Computed values

crystal  symmetry  case  theory  ¹¹⁵In nuclear quadrupole coupling constant [MHz]  ∫(ρ↑ − ρ↓) dV over the atom's Voronoi cell [electrons]
bixbyite indium oxide  Ia-3  F-for-O substitution paired with a Zn-for-In substitution, charge +1, spin 1/2, on the In site with 6 O at a mean 2.19 Å, about C1 symmetry, nucleus: In with 6 O at 2.12 to 2.38 Å, 2.38 Å from the atom with the most spin  r2SCAN on HSE06 geometries  -110  -0.003